Computed values

With r2SCAN, we obtain for La interstitial in a-HfO2 (q = +3, ensemble mean over amorphous models, lowest-energy site in each) (remark: a learned potential made the glass) a Bader charge of La of 2.17 e and a spin moment of the whole cell (N↑ − N↓) of 0.0 μB.